DFT results

At the hybrid DFT (HSE06) level, Mg$_{6}$SnSiNF (No. 216) shows a formation energy from the elements of -0.69 eV atom⁻¹.